First-principles data

| crystal | symmetry | theory | mean electron mass [electron masses] |
|---|---|---|---|
| potassium lutetium sulfide | P6_3/mmc, no. 194 | HSE06 | 0.53 |